Computed values

Formula	Case	Theory	Remark	Core-level Mo 3d5/2 binding energy (from the Fermi level, calibrated to one measured line) [eV]	Core-level Mo 3d5/2 binding-energy shift (relative to the substrate's own line) [eV]	Initial-state part of the Mo 3d5/2 shift (relative to the substrate's own line) [eV]	Final-state (screening) part of the Mo 3d5/2 shift (relative to the substrate's own line) [eV]
bare Mo(110)	surface Mo atom (bonded to 10 Mo, and to N of the adsorbate; 0.1 Å above the adsorbate-free surface's top heavy atom) beside intact adsorbed SiMe3(NMe2), coverage 0.89 per nm²	r2SCAN ΔSCF on r2SCAN+rVV10 geometries	its lab check passed, but had no case like this; at best metastable, as a reacted form is lower	227.80	-0.09	0.07	-0.16